When a surface Cu atom (bonded to 9 Cu, and to O of the adsorbate; 0.1 Å above the adsorbate-free surface's top heavy atom; one of 3 alike) beside reacted N2O (split into N2 (on Cu) and O (on Cu)) on bare Cu(111) surface (at a coverage of 1.14/nm²) is calculated with PBEsol ΔSCF on r2SCAN+rVV10 geometries (remark: other products may be lower), the Cu 2p3/2 core-level binding energy relative to E_F (calibrated against one experimental peak) is 932.46 eV and the Cu 2p3/2 BE shift from the substrate signal is -0.35 eV.